Formula; System; Theory; Remark; Bond length O-Si [Å]; Bond length O-Hf (to the adsorbate) [Å]
(101) face of alpha-cristobalite SiO2 carrying 4.9 hydroxyls per square nanometre as single silanols; "surface O atom (bonded to Si, and to Hf of the adsorbate; 0.2 Å below the adsorbate-free surface's top heavy atom) beside the adsorbed product of the step O-H* + HfCp(NMe2)3 → O-Hf(C5H5)(NMe2)2* + HNMe2, coverage 0.61 per nm²"; r²SCAN+rVV10; the product may have lower forms; 1.60; 1.98